compound, symmetry, system, functional, remark, formation energy [eV per atom]
W-Rh-Cd compound WRhCd2, #225, -, r²SCAN, doubtful: it includes the strain energy of another functional's geometry, 0.78
Ti3B2Si, P63/mmc, -, AM05, doubtful: it includes the strain energy of another functional's geometry, -0.47
CaPbZr2O6, Pmm2, -, TPSS, doubtful: it includes the strain energy of another functional's geometry, -2.89
Nb-W-Mo compound NbWMo2, #6, -, GGA-PBEsol, -, -0.09
MgZnO2, P3m1, -, revPBE+D3(BJ), -, -2.01
FeNiPBr, #156, -, MACE-MPA-0 (machine-learned potential), -, -0.19
CuC2N2S2, -, sheet, PW91, doubtful: it includes the strain energy of another functional's geometry, 0.25
MgCdSn2O4, P4mm, -, SCAN, doubtful: it includes the strain energy of another functional's geometry, -1.56